Simulation summary

Q: What does DFT (PBEsol) give for Hf2Pt2S7Se in Cm (on the lattice of Hf2Sn2S7Se) (remark: doubtful)?
A: The hole mass (harmonic mean over directions) is 1.149 m_e.